At the PET-MAD (a learned potential) level, a Σ11(332) GB in Mo with two O interstitials (sites 2 and 3) shows an average segregation energy per defect of -2.44 eV and an excess volume of 0.535 angstrom.